compound; space group; case; theory; remark; result
CaScAu2Ga2; P-3m1; at 4 GPa; vdW-DF3-opt1; -; density of states within about 0.2 eV of the Fermi level 0.396 states/eV per atom
Hf3VC4; Pm-3m; -; DFT-PBEsol; -; formation energy -0.78 eV/atom
In3Ga3AlSb7; R3m; -; DFT-PBEsol; without LO-TO splitting; highest zone-center phonon 311 cm-1
KTlS; P3m1; -; PET-OMat-S (machine-learned potential); -; bulk modulus 12 GPa